Calculated properties

Mg3SbAsP4 (P-43m) was studied in DFT (r2SCAN) (remark: doubtful: the cell and its end members may not have kept one structure), where its ΔE_mix vs. P-43m Mg3Sb2P4 and P-43m Mg3As2P4 equals -42.52 meV per atom.